Computed values

Q: What does r2SCAN give for TiSn2TaO6 in No. 225?
A: The density is 7.358 g/cm³, the mean distance to the nearest neighbour is 2.157 Å, the lattice constant a is 7.977 Å and the mean distance from the Ti site to its 6 nearest neighbours is 1.990 Å.

Task: estimate the HSE06 result for GaAlB2As4 in No. 1.
Answer: density 4.798 g/cm³, mean distance to the nearest neighbour 2.186 Å, lattice constant a 7.401 Å, lattice constant b 7.410 Å and lattice constant c 7.411 Å

Q: What does r2SCAN give for MgNi3O4 in No. 223?
A: The density is 5.961 g/cm³, the mean distance to the nearest neighbour is 1.920 Å, the lattice constant a is 5.281 Å and the mean distance from the Mg site to its 8 nearest neighbours is 2.287 Å.

Q: What does HSE06 give for AgBC4As4 in No. 215?
A: The density is 2.486 g/cm³, the mean distance to the nearest neighbour is 1.715 Å, the lattice constant a is 6.779 Å and the mean distance from the As site to its first shell of neighbours is 1.646 Å.